Computed values

With GGA-PBEsol, we obtain for tetragonal (P42/nmc) ZrO2 with La on 6.25% of the cation sites and Ta on 6.25% of the cation sites (clamped to the polar phase's (001) plane at +2% biaxial strain, in its own lowest orientation, one quasi-random Zr28La2Ta2O64 cell) (remark: the same calculation in r2SCAN+rVV10 missed its lab check; the tetragonal cell is distorted, and is tetragonal only on average) an energy above the polar Pca2_1 film of 6.9 meV per formula unit.
Calculations on a gain peak (mostly the antisymmetric C-H stretch of CH3 bonded to Si) in the infrared difference spectrum (after less before, reacting groups only, field normal to the surface, 20 cm-1 line width) of the step SiMe3(NMe2) → SiMe3* + NMe2* on bare (110) surface of GaAs (1.4 nm² cell) with r2SCAN+rVV10 (remark: the product may have lower forms) yield a harmonic wavenumber of 3081 cm⁻¹.
With harmonic transition-state theory on optB88-vdW//rev-vdW-DF2, we obtain for the reaction IrO(EtCp)* → IrO* + (EtCp)* on Ir(111) (remark: the same calculation in rev-vdW-DF2 missed its lab check on barriers; an adsorbate's ring lies on the surface, and has nearly left its metal; a much lower path may exist; DFT didn't follow the whole path) a log10(kf/s⁻¹) at 200 °C of 1.3, a log10(kf/s⁻¹) at 300 °C of 3.3 and a log10(kf/s⁻¹) at 400 °C of 4.7.
With r²SCAN, we obtain for a free-standing 1.13 nm thick (110) film of CoSi2 [Fm-3m] (6 atomic layers, with 5 H atoms/nm² adsorbed in an ordered layer on the top face, 300 K, current along [001]) (remark: not checked against measurements) a ballistic conductance per unit width for a Fermi level shift of -0.2 eV of 5.04 G₀/nm, a ballistic conductance per unit width for a Fermi level shift of -0.1 eV of 5.03 G₀/nm, a ballistic conductance per unit width for a Fermi level shift of +0.1 eV of 6.28 G₀/nm and a ballistic conductance per unit width for a Fermi level shift of +0.2 eV of 6.30 G₀/nm.
With ωB97M-V/SMD//B3LYP-D4, we obtain for TS3 for water cleavage of the Si–N bond in SiF3–N(SiH3)2, a silicon nitride cluster model, in aqueous solution (2 further explicit waters, in pure water, associative path; at this point: Si-O breaks and H transfer) a Si-N Wiberg bond order (bond to the leaving group) of 0.70, an IAO charge on the central Si atom of 1.96 e and an intrinsic atomic orbital (IAO) charge of the departing nitrogen of -1.35 e.
Calculations on H3PO4-assisted hydrolysis of the Si–H bond of the silicon cluster model SiH2(SiH3)-H in aqueous solution (3 further explicit waters, etchant at 1 mol/L, direct path with no adduct) with B3LYP-D4/C-PCM (remark: this method missed its lab check) yield a free-energy increase ΔG at 25 °C between the two states identified by ωB97M-V as setting the barrier of 138.2 kJ mol⁻¹.
With LAK on r2SCAN geometries, we obtain for an O atom (bonded to 2 In, 1 Ga and 1 Zn; 3.39 Å from the defect) at an O vacancy with one H 2.8 Å away (charge -1; as H on metal; the missing O was bonded to 3 In; the metals nearest to the vacant site are In at 1.9 Å, In at 2.0 Å, In at 2.5 Å, In at 3.1 Å and In at 3.2 Å) in amorphous In-Ga-Zn oxide (In:Ga:Zn = 4:2:3) (remark: such values missed their lab check; a learned potential made the glass; metals trap two of the electrons, and in HSE06 such forms are almost never as stable as charge +1; the sign means little, as η is near 1) a ¹⁷O quadrupolar coupling constant C_Q of -1.83 MHz.
With r2SCAN ΔSCF on r2SCAN+rVV10 geometries, we obtain for a C atom (bonded to 3 H and N; one of 2 alike) of intact adsorbed SiMe3(NMe2) on adsorbate-free Si(111) (2×2) surface with adatoms and rest atoms (coverage 0.65 per nm²) (remark: its lab check passed, but had no case like this; the real surface's full reconstruction is left out) a C 1s core ionization energy (relative to the vacuum level of the surface with no adsorbate, calibrated using one experimental peak) of 291.59 eV.
With ωB97M-V/C-PCM//B3LYP-D4, we obtain for Si-O bond breaking by H3PO4(aq) plus H3O⁺(aq) in SiO2 modeled as a Si(OH)3-OSi(OH)3 cluster (3 further explicit waters, etchant at 1 mol/L, its parts already together, associative path) (remark: this method missed its lab check) a Gibbs free energy difference ΔG at 25 °C of transition state 1 (Si-O formation accompanied by H transfer) with respect to the sum of the isolated reactants of 77.6 kJ mol⁻¹, a G(adduct intermediate) − G(separated reactants) at 25 °C of 38.5 kJ mol⁻¹, a Gibbs energy change from the separated reactants to transition state 2 (Si–O bond scission accompanied by 2 hydrogen transfers) at 25 °C of 74.0 kJ mol⁻¹ and a ΔGPC relative to isolated reactants (T = 25 °C) of 41.0 kJ mol⁻¹.
Calculations on the band of the umbrella of CH3 bonded to C (2 modes per cell) at the reacting site after the step Ru(dmbd)(CO)3 → Ru(dmbd)(CO)2* + CO (dmbd = 2,3-dimethylbutadiene) on (0001) face of beta-Si3N4 carrying 6.0 NH2 sites and 6.0 NH sites per nm² (1.5 nm² cell) with GGA-PBEsol (remark: such values missed their lab check in r2SCAN+rVV10; the product may have lower forms) yield a harmonic band position averaged over modes with intensities as weights of 1341 cm⁻¹.
With r2SCAN+rVV10, we obtain for the ligand transfer F* + Htfac → tfac* + HF (tfac = trifluoroacetylacetonate), which hands tfac to a top Si atom (originally bonded to 3 O and 1 F) on SiO2(101) (α-cristobalite) with 4.9 F nm⁻² (1.63 nm² cell) (remark: this method missed its lab check on barriers) a barrier height measured from the adsorbed state of 1.28 eV, an ETS relative to the separated reactants of 0.68 eV and a reverse barrier from the adsorbed products of 0.04 eV.
Calculations on gaseous BMe2(OEt) (name: ethoxydimethylborane) with binary-encounter-Bethe (BEB) theory on G0W0 levels//ωB97X-D3(BJ) (remark: not checked against measurements) yield an electron ionization (EI) cross-section peak energy of 76 eV.
With r2SCAN-D4/SMD//B3LYP-D4, we obtain for the scission by HF(aq) with H3PO4(aq) of the Si–N bond in the Si(NH2)F2-N(SiH3)2 cluster model of SiN_x (3 further explicit waters, etchant at 1 mol/L, its parts already together, associative path) (remark: this method missed its lab check; a structure keeps a stray imaginary mode) a Gibbs energy ΔG of the 2nd intermediate (addition complex) relative to the infinitely separated reactants at 25 °C of -51.9 kJ mol⁻¹.
Calculations on Ge solute in Ni2Si [#62] (rich limits set by the pure elements or spontaneous vacancies, ignoring other compounds) with r²SCAN (remark: this method missed its lab check) yield an equilibrium activation energy Q for diffusion via Ni vacancies in the Ni-rich limit, measured from its lowest-energy site of 5.34 eV and an equilibrium Ea for Ni-vacancy-assisted diffusion from the ground-state site, Si-rich of 2.18 eV.
Calculations on an O atom (bonded to 1 In and 2 Ga at 1.86 to 2.10 Å) in amorphous In-Ga oxide (In:Ga = 1:2) (defect-free, quenched sample 7) with r²SCAN (remark: such values missed their lab check; a learned potential made the glass) yield a ¹⁷O quadrupolar coupling constant C_Q of 4.61 MHz and a η (EFG) of 0.24.
Calculations on NH2O⁻ attack on GeH3-H in water leading to Ge–H cleavage (3 further explicit waters, etchant at 1 mol/L, an alternative to the lowest path found, direct path with no adduct) with LC-ωPBE-D3(BJ)/SMD//B3LYP-D4 (remark: this method missed its lab check; ωB97M-V's barriers for Ge and SiGe are far above those from measured etch rates) yield a Δ‡G at 25 °C (greatest increase from the reactants or any preceding local minimum) of 134.5 kJ mol⁻¹.